{"compound": "Mg14ZnSi", "space_group": "Amm2", "method": "r2SCAN", "unscreened plasma energy of free electrons [eV]": 5.11, "least unscreened plasma energy over polarisations [eV]": 5.00, "lowest plasmon [eV]": 11.55, "plasmonic quality −ε1/ε2 at 633 nm": 2.0, "sunlight absorbed by an opaque piece [%]": 14, "daylight through a 10 nm film [%]": 19}
{"compound": "Ni2IrSb6", "space_group": "P-31m", "method": "r2SCAN", "unscreened plasma energy of free electrons [eV]": 3.15, "least unscreened plasma energy over polarisations [eV]": 2.54, "lowest plasmon [eV]": 16.87, "sunlight absorbed by an opaque piece [%]": 41, "daylight through a 10 nm film [%]": 9, "width of hyperbolic range [eV]": 0.00}
{"compound": "SrMg4In", "space_group": "Pmma", "method": "r2SCAN", "unscreened plasma energy of free electrons [eV]": 3.57, "least unscreened plasma energy over polarisations [eV]": 2.81, "lowest plasmon [eV]": 10.20, "plasmonic quality −ε1/ε2 at 633 nm": 0.61, "sunlight absorbed by an opaque piece [%]": 31, "daylight through a 10 nm film [%]": 16}
{"compound": "La2Ni6GaSi", "space_group": "C2/m", "method": "r2SCAN", "unscreened plasma energy of free electrons [eV]": 2.69, "least unscreened plasma energy over polarisations [eV]": 2.55, "lowest plasmon [eV]": 12.98, "plasmonic quality −ε1/ε2 at 633 nm": 0.48, "sunlight absorbed by an opaque piece [%]": 39, "daylight through a 10 nm film [%]": 26}
{"compound": "HfTi7N8", "space_group": "Fm-3m", "method": "r2SCAN", "unscreened plasma energy of free electrons [eV]": 6.98, "lowest plasmon [eV]": 2.77, "width of clear window above plasmon [eV]": 0.00, "plasmonic quality −ε1/ε2 at 633 nm": 4.3, "sunlight absorbed by an opaque piece [%]": 22, "daylight through a 10 nm film [%]": 72}
{"compound": "Pt2Cu", "space_group": "Cmcm", "method": "r2SCAN", "unscreened plasma energy of free electrons [eV]": 4.88, "least unscreened plasma energy over polarisations [eV]": 3.87, "plasmonic quality −ε1/ε2 at 633 nm": 0.74, "sunlight absorbed by an opaque piece [%]": 28, "daylight through a 10 nm film [%]": 17, "width of hyperbolic range [eV]": 0.00}
{"compound": "Mn2AsP", "space_group": "Pmma", "method": "r2SCAN", "unscreened plasma energy of free electrons [eV]": 5.21, "least unscreened plasma energy over polarisations [eV]": 4.93, "lowest plasmon [eV]": 19.68, "plasmonic quality −ε1/ε2 at 633 nm": 0.38, "sunlight absorbed by an opaque piece [%]": 39, "daylight through a 10 nm film [%]": 36}
{"compound": "CaCuIn6", "space_group": "P4/mmm", "method": "r2SCAN", "unscreened plasma energy of free electrons [eV]": 4.89, "least unscreened plasma energy over polarisations [eV]": 4.54, "lowest plasmon [eV]": 11.49, "plasmonic quality −ε1/ε2 at 633 nm": 0.48, "sunlight absorbed by an opaque piece [%]": 29, "daylight through a 10 nm film [%]": 13}
{"compound": "ScZrZn2", "space_group": "P4/mmm", "method": "r2SCAN", "unscreened plasma energy of free electrons [eV]": 3.38, "least unscreened plasma energy over polarisations [eV]": 3.04, "lowest plasmon [eV]": 14.38, "sunlight absorbed by an opaque piece [%]": 48, "daylight through a 10 nm film [%]": 22, "width of hyperbolic range [eV]": 0.00}
{"compound": "Eu", "space_group": "Cmme", "method": "r2SCAN", "unscreened plasma energy of free electrons [eV]": 1.61, "least unscreened plasma energy over polarisations [eV]": 0.95, "lowest plasmon [eV]": 8.85, "plasmonic quality −ε1/ε2 at 633 nm": 0.39, "sunlight absorbed by an opaque piece [%]": 45, "daylight through a 10 nm film [%]": 38}
{"compound": "Hf2ZrN", "space_group": "Pnna", "method": "r2SCAN", "unscreened plasma energy of free electrons [eV]": 1.51, "least unscreened plasma energy over polarisations [eV]": 1.17, "lowest plasmon [eV]": 16.75, "sunlight absorbed by an opaque piece [%]": 47, "daylight through a 10 nm film [%]": 27, "width of hyperbolic range [eV]": 0.00}
{"compound": "Fe2RuGe", "space_group": "Pmmm", "method": "r2SCAN", "unscreened plasma energy of free electrons [eV]": 3.95, "least unscreened plasma energy over polarisations [eV]": 1.22, "lowest plasmon [eV]": 20.23, "sunlight absorbed by an opaque piece [%]": 40, "daylight through a 10 nm film [%]": 18, "width of hyperbolic range [eV]": 0.13}
{"compound": "ThRu3C", "space_group": "Pm-3m", "method": "r2SCAN", "unscreened plasma energy of free electrons [eV]": 4.79, "lowest plasmon [eV]": 12.79, "sunlight absorbed by an opaque piece [%]": 50, "daylight through a 10 nm film [%]": 27, "mean interband ε2 from 800 to 2500 nm": 24}
{"compound": "DyNi4Si", "space_group": "Cmmm", "method": "r2SCAN", "unscreened plasma energy of free electrons [eV]": 4.44, "least unscreened plasma energy over polarisations [eV]": 3.87, "lowest plasmon [eV]": 16.81, "plasmonic quality −ε1/ε2 at 633 nm": 0.44, "sunlight absorbed by an opaque piece [%]": 34, "daylight through a 10 nm film [%]": 28}
{"compound": "AgAu6Sn2", "space_group": "C2/m", "method": "r2SCAN", "unscreened plasma energy of free electrons [eV]": 5.86, "least unscreened plasma energy over polarisations [eV]": 4.94, "plasmonic quality −ε1/ε2 at 633 nm": 0.91, "sunlight absorbed by an opaque piece [%]": 25, "daylight through a 10 nm film [%]": 24, "width of hyperbolic range [eV]": 0.00}
{"compound": "La2AgSb4", "space_group": "P-4m2", "method": "r2SCAN+rVV10", "unscreened plasma energy of free electrons [eV]": 4.56, "least unscreened plasma energy over polarisations [eV]": 1.82, "lowest plasmon [eV]": 13.75, "sunlight absorbed by an opaque piece [%]": 45, "daylight through a 10 nm film [%]": 42, "width of hyperbolic range [eV]": 0.13}
{"compound": "CaGaBi2", "space_group": "P4/mmm", "method": "r2SCAN+rVV10", "unscreened plasma energy of free electrons [eV]": 6.76, "least unscreened plasma energy over polarisations [eV]": 4.27, "lowest plasmon [eV]": 12.82, "plasmonic quality −ε1/ε2 at 633 nm": 1.1, "sunlight absorbed by an opaque piece [%]": 23, "daylight through a 10 nm film [%]": 21}
{"compound": "ScTaRh2", "space_group": "P4/mmm", "method": "r2SCAN", "unscreened plasma energy of free electrons [eV]": 5.54, "least unscreened plasma energy over polarisations [eV]": 5.05, "lowest plasmon [eV]": 12.48, "plasmonic quality −ε1/ε2 at 633 nm": 0.05, "sunlight absorbed by an opaque piece [%]": 40, "daylight through a 10 nm film [%]": 27}
{"compound": "CsCl-type GdAg", "space_group": "Pm-3m", "method": "r2SCAN", "unscreened plasma energy of free electrons [eV]": 4.42, "lowest plasmon [eV]": 11.57, "plasmonic quality −ε1/ε2 at 633 nm": 0.51, "sunlight absorbed by an opaque piece [%]": 42, "daylight through a 10 nm film [%]": 49, "mean interband ε2 from 800 to 2500 nm": 30}
{"compound": "Pt2AgB", "space_group": "R-3m", "method": "r2SCAN", "unscreened plasma energy of free electrons [eV]": 4.97, "lowest plasmon [eV]": 19.05, "plasmonic quality −ε1/ε2 at 633 nm": 0.49, "sunlight absorbed by an opaque piece [%]": 42, "daylight through a 10 nm film [%]": 35, "width of hyperbolic range [eV]": 0.00}
{"compound": "Sc5Ru4Pt", "space_group": "P4/mmm", "method": "r2SCAN", "unscreened plasma energy of free electrons [eV]": 5.83, "least unscreened plasma energy over polarisations [eV]": 5.62, "lowest plasmon [eV]": 11.30, "sunlight absorbed by an opaque piece [%]": 41, "daylight through a 10 nm film [%]": 34, "width of hyperbolic range [eV]": 0.00}
{"compound": "Ti2NbIr5", "space_group": "Pbam", "method": "r2SCAN", "unscreened plasma energy of free electrons [eV]": 3.64, "least unscreened plasma energy over polarisations [eV]": 3.18, "lowest plasmon [eV]": 13.13, "sunlight absorbed by an opaque piece [%]": 39, "daylight through a 10 nm film [%]": 13, "width of hyperbolic range [eV]": 0.00}
{"compound": "Pd2Cu3Zn", "space_group": "C2/m", "method": "r2SCAN", "unscreened plasma energy of free electrons [eV]": 6.03, "least unscreened plasma energy over polarisations [eV]": 5.35, "plasmonic quality −ε1/ε2 at 633 nm": 0.73, "sunlight absorbed by an opaque piece [%]": 29, "daylight through a 10 nm film [%]": 32, "width of hyperbolic range [eV]": 0.00}
{"compound": "Rb", "space_group": "Im-3m", "experiment": "plasma energy 3.65 eV (from optical plasma edge, core polarisation neglected)", "method": "r2SCAN", "unscreened plasma energy of free electrons [eV]": 3.82, "lowest plasmon [eV]": 3.34, "interband onset [eV]": 18.00, "width of clear window above plasmon [eV]": 14.67, "plasmonic quality −ε1/ε2 at 633 nm": 5.5, "sunlight absorbed by an opaque piece [%]": 16}